Calculated properties

Calculations on Ge on Si's site next to Zn on Si's site in diamond cubic Si (Fd-3m) (charge 0, spin 1, about Cs symmetry, nucleus: Si with 4 Si at 2.36 to 2.37 Å, 6.68 Å from the atom with the most spin, mean of 2 alike) with r²SCAN on HSE06 geometries (remark: the ground state is unsure; the isotropic part lacks core polarization) yield a ²⁹Si Fermi contact term of -6.94 MHz and a ²⁹Si anisotropic HFCC A_aniso (A∥ = A_iso + 2A_aniso) of -2.17 MHz.